Simulation summary

compound & method & result \\
\hline
substitutional As on Ge site 6 of plane 4, with 2 Ge and 2 Si nearest neighbors, in wide sample 6 of an amorphous Ti0.50(Si,Ge)0.50 contact to Si0.5Ge0.5 & r2SCAN meta-GGA & volume added by the dopant 2.79 Å³; energy left once the dopant is taken out 0.00068 eV; volume change left once the dopant is taken out, in size 0.26 Å³ \\
Se for Si in plane 1 (site 5, with 3 Ti and 2 Si as neighbours) at a contact of amorphous Ti0.50Si0.50 on Si, wide sample 4 & r2SCAN meta-GGA & volume added by the dopant 17.1 Å³; energy left once the dopant is taken out -0.00011 eV; volume change left once the dopant is taken out, in size 0.24 Å³ \\
sample 1 of the contact of amorphous Pt0.50Si0.50 on silicon with Si replaced by Se at plane 1, site 1 (4 Si neighbours) & a tunnelling model on HSE06 + SOC & log10 of the contact resistivity in Ω cm² -9.10 \\
O* on the Ru monolayer of Ru/Pt/Pd(111) with +0.8% applied strain & HSE06 (VASP) & O adsorption energy at 1/4 ML -3.40 eV; change in work function at 1/4 ML -0.27 eV \\
Ru (10-15) grain boundary with O at interstitial site 1, substitutional C at the loose site and substitutional S at the tight site & r2SCAN (CP2K, on a learned potential's structure, mesh ang: 28, transmission mesh ang: 130) & specific resistance 0.947 fΩ m² \\
H3Si–SiH2Cl bond insertion by BCl & MP2 (Psi4) & insertion barrier 13.40 kJ/mol; reaction energy -234.48 kJ/mol; singlet-triplet gap of the attacker 217.95 kJ/mol \\
P for Si in plane 4 (site 2, with 4 Si as neighbours) at a contact of amorphous Co0.50Si0.50 on Si, sample 2 & r2SCAN meta-GGA & volume added by the dopant -0.759 Å³; energy left once the dopant is taken out 0.00011 eV; volume change left once the dopant is taken out, in size 0.045 Å³ \\
Σ5(210) copper grain boundary with carbon segregated to interstitial site 3 in a 2-fold supercell & r2SCAN (VASP, on a learned potential's structure, cutoff ev: 450, mesh ang: 32) & segregation energy per defect -0.88 eV; boundary energy 0.52 J/m² \\